Formula & Symmetry & System & Theory & Remark & Result & lab value \\
\hline
RbSnInCl6 & P312 & (11-20) surface, 7.0 Å film & optB88-vdW & doubtful: it includes the strain energy of another functional's geometry & γ_surf 0.2 J/m^2 & - \\
MgPt2Zn2Ga2 & R-3m & (11-20) surface, 8.6 Å film & SevenNet-0 (machine-learned potential) & - & γ_surf 0.8 J/m^2 & - \\
Sc4Ru3Pd & P4/mmm & Ag substituting for Pd, 1 in 4 & r2SCAN+SOC & doubtful: it includes the strain energy of another functional's geometry & substitution energy 1.2 eV & - \\
KSeO4F & P-1 & - & DFT (PBEsol) & - & atomic volume 16 Å³ per atom & - \\
AsP5 & Cm & 2D form, 3 layers & HSE06+D3 & - & cleavage energy 0.3 J/m^2 & - \\
Na2TlNbO4 & I-42m & (100) surface plane, 14.7 Å film & vdW-DF3-opt1 & doubtful: it includes the strain energy of another functional's geometry & γ_surf 0.6 J/m^2 & - \\
RuIr3 & I4/mmm & Pt substituting for Ir (site 2 of 2), 1 in 24 & SevenNet-l3i5 (machine-learned potential) & - & substitution energy 0.2 eV & - \\
Ge2Si3 & C2/c & (110) surface, 9.4 Å film, hydrogen-capped & TM & - & E_vac − E_VBM 4.8 eV & - \\
Fe2CoNiGe8 & Immm & - & DFT (PBEsol) & - & energy relative to the composition-weighted average of FeCoGe4 and FeNiGe4 in their Cmmm forms -2.344 meV/atom; Hill-averaged Poisson ratio 0.302; longitudinal sound speed in the polycrystalline material 5.332 km s⁻¹; polycrystalline shear wave velocity 2.838 km s⁻¹; elastic-constant Debye temperature TD 371.4 K & - \\
hexagonal ZrO & P-62m & Cu substituting for Zr (6-fold site), 1 in 18 & hybrid DFT (HSE06) & - & mean density of states in a window of roughly ±0.4 eV centred on EF 0.178 states/eV per atom & - \\
BaAl2Se2Te2 & Cccm & - & DFT-LDA & - & calculated widest band gap in the vicinity of the Fermi level 1.987 eV; calculated HOMO-LUMO energy gap ΔEHL 1.987 eV & - \\
SrMgAu & Pnma & (001) surface plane, 8.9 Å film & DFT (PBEsol) & - & calculated VBM–CBM gap 0.0 eV & - \\
TaNb3C2N2 & P-6m2 & - & r2SCAN+SOC & - & mean density of states in a window of roughly ±0.2 eV centred on EF 0.390 states/eV per atom & - \\
Ti2MoCu & Fm-3m & - & DFT (r2SCAN) & - & lattice constant a 6.197 Å & - \\
CuMn2Sn2 & P2/c & Sb_Sn (6-fold site), 1 in 12 & PET-OMat-S (machine-learned potential) & - & substitution energy 0.0 eV & - \\
Bi4S5Se & C2/m & (010) surface, 6.1 Å film & MS1 & - & calculated direct gap Eg,dir 0.854 eV & - \\
ZrTiMoPd & F-43m & (110) surface, 4.5 Å film & r2SCAN+SOC & - & mean density of states in a window of roughly ±0.2 eV centred on EF 0.716 states/eV per atom & - \\
Ba2LaNbO6 & C2/m & Sn_Nb, 16.7% Sn & DFT (PBEsol) & - & M_tot per cell 0.926 Bohr magnetons; largest on-site spin moment 0.059 Bohr magnetons & - \\
antimony thiophosphate & C2221 & Bi_Sb, 1 in 8 & r2SCAN+rVV10 & - & calculated widest band gap in the vicinity of the Fermi level 2.092 eV; calculated HOMO-LUMO energy gap ΔEHL 2.092 eV & - \\
CuBi3O6 & P2/m & (110) surface plane, 9.5 Å film & DFT (PBEsol) & - & E_vac − E_VBM 5.3 eV & - \\
RuCo4Al5 & - & (101) thin film, about 11 Å thick ({510} on the underlying cubic axes), with Ge for the outermost Al & DFT (r2SCAN) & doubtful & workfunction 4.3 eV & - \\
LaGaTeS & Pm & - & DFT (PBEsol) & - & reciprocal of the direction-averaged inverse hole effective mass 0.337 m0; VRH shear modulus G 31.63 GPa; VRH Young's modulus 79.64 GPa; highest Gamma-point phonon wavenumber of the calculated cell 247.2 cm-1; Hill-averaged Poisson ratio 0.259; longitudinal sound speed in the polycrystalline material 3.988 km s⁻¹ & - \\
Cu2Al & I41/amd & (001) surface plane, 22.2 Å film & HISS & - & workfunction 4.4 eV & - \\
cubic barium stannate & Pm-3m & - & DFT (r2SCAN) & - & lattice constant a 4.136 Å; ρ 7.138 g cm⁻³; average nearest-neighbor distance ⟨dNN⟩ 2.239 Å; mean interatomic distance between oxygen and its 2 nearest neighbouring atoms 2.068 Å & a = 4.117 Å (cubic), density 7.238 g/cm³ \\